Calculated properties

Crystal	Symmetry	Theory	Remark	Result	experiment
IrMnO4	Cmmm	r2SCAN+U	-	enthalpy of formation -1.43 eV/atom	-
As3ScSe6	R3	r2SCAN+rVV10	-	crystal density 4.21 g/cm³; energy relative to the most stable decomposition products 80 meV/atom; E_coh per atom 3.48 eV/atom	-
Cr2SnO5	Pnna	r2SCAN+U+rVV10	-	enthalpy of formation -2.12 eV/atom	-
(110) ClCr surface	I4/mmm	DFT (r2SCAN)	perhaps lowered by a distortion	specific surface energy 0.16 J/m²	-
GeSSe	I41/acd	r2SCAN+rVV10	-	calculated energy gap 1.99 eV	-
Ba2CrO6Ru	P63mc	DFT (r2SCAN)	-	largest site-resolved magnetic moment 2.11 μ_B; volume magnetization μ0M 0.00 T; energetic preference for ferromagnetism over the lowest-lying alternative ordering -339 meV per magnetic atom	-
Co2Mg5Ni6Zn3	R-3m	DFT (r2SCAN)	-	magnetic moment per atom 0.00 μB/atom	-
GeSe4Si	I222	r2SCAN+rVV10	-	magnetic moment per atom 0.00 μB/atom	-
Al3Pt2V	Pmma	DFT (r2SCAN)	-	crystal density 9.76 g/cm³; energy relative to the most stable decomposition products 150 meV/atom; E_coh per atom 5.25 eV/atom; DOS at the Fermi level 0.48 per eV per atom	-
In2IrO5	Cc	DFT (r2SCAN)	the magnetic order is undecided	magnetic moment per atom 0.04 μB/atom	-
C20FeTaTi18	I4/m	DFT (r2SCAN)	-	enthalpy of formation -0.88 eV/atom	-
O2SrTi	P4/nmm	r2SCAN+U	-	crystal density 4.68 g/cm³; energy relative to the most stable decomposition products 91 meV/atom; DOS at the Fermi level 0.16 per eV per atom	-
MnSiV	P-62m	DFT (r2SCAN)	-	crystal density 5.82 g/cm³; energy relative to the most stable decomposition products 41 meV/atom; E_coh per atom 4.63 eV/atom; DOS at the Fermi level 0.65 per eV per atom	-
Ba2Mn2Fe7GaO16	Pc	r2SCAN+U	-	enthalpy of formation -2.01 eV/atom	-
MgO3Si	Cc	DFT (r2SCAN)	-	calculated Eg (direct) 5.16 eV	MgO3Si (enstatite, Pbca): band gap 8.8 eV (300 K, normal-incidence specular reflectance)
Ge5Ti6	Ibam	DFT (r2SCAN)	-	crystal density 6.19 g/cm³; energy relative to the most stable decomposition products 15 meV/atom; E_coh per atom 5.03 eV/atom; DOS at the Fermi level 0.85 per eV per atom	-
BMnPt2	R3m	DFT (r2SCAN)	-	largest site-resolved magnetic moment 4.12 μ_B; volume magnetization μ0M 0.00 T; spin polarization ratio at the Fermi energy (absolute value) 0.00 %; energetic preference for ferromagnetism over the lowest-lying alternative ordering -41 meV per magnetic atom	-
CaO5RuSi	C2/c	DFT (r2SCAN)	-	cell volume per atom 11.6 Å3/atom	-
Cu2O3	Fdd2	DFT (r2SCAN)	-	calculated Eg (direct) 0.42 eV	-
Mn4Si3	I222	DFT (r2SCAN)	-	cell volume per atom 12.8 Å3/atom	-
C2Co2LuY	P42/mcm	PBEsol+DMFT at 600 K with a fixed double counting	-	magnetic-ion PDOS normalized to the total DOS at the poorer DMFT gap edge (0 when the gap is absent or determined by a wide band) 0.00 %	-
BiZn3	P-3	r2SCAN+rVV10	-	cell volume per atom 19.5 Å3/atom	-
CaCoH3	Pm-3m	DFT (r2SCAN)	-	enthalpy of formation -0.52 eV/atom	-
FeMnO6Ru	P312	r2SCAN+U	-	enthalpy of formation -1.52 eV/atom	-
Mn2CoZn	P4/mmm	DFT (r2SCAN)	-	crystal density 7.44 g/cm³; energy relative to the most stable decomposition products 53 meV/atom; E_coh per atom 3.30 eV/atom; DOS at the Fermi level 0.56 per eV per atom	-
SnSe3	I4/mmm	r2SCAN+rVV10	-	enthalpy of formation -0.10 eV/atom	-
Pt4Si	Pmma	DFT (r2SCAN)	-	crystal density 17.44 g/cm³; energy relative to the most stable decomposition products 2 meV/atom; E_coh per atom 5.96 eV/atom; DOS at the Fermi level 0.63 per eV per atom	-
Au2BiSi3	P21/m	DFT (r2SCAN)	-	crystal density 8.70 g/cm³; energy relative to the most stable decomposition products 88 meV/atom; E_coh per atom 3.78 eV/atom; DOS at the Fermi level 0.28 per eV per atom	-
CuNbO2(CO3)	Pccn	DFT (r2SCAN)	-	magnetic moment per atom 0.00 μB/atom	-
O4Zn5	I-4	DFT (r2SCAN)	-	calculated Eg (direct) 2.60 eV	-
K2O9Se2V	P212121	r2SCAN+U+rVV10	-	modulus of rigidity (G) 15 GPa; modulus of elasticity in tension 42 GPa	-
Al3NbO6	P1	DFT (r2SCAN)	-	crystal density 4.49 g/cm³; energy relative to the most stable decomposition products 51 meV/atom; E_coh per atom 6.50 eV/atom	-